r2SCAN gives As-site Si (SiAs) in Li4SrAs2 (space group R-3m, no. 166) (1 in every 14 substituted) (remark: doubtful) a total spin moment per cell of 0.219 μB and a largest single-site spin moment (m_max) of 0.053 μB. BEEF-vdW gives a (100)-oriented slab of SrS3 (strontium trisulfide) (about 13 Å thick, with tellurium in place of the outermost sulfur) an electron affinity (EA) of 4.2 eV.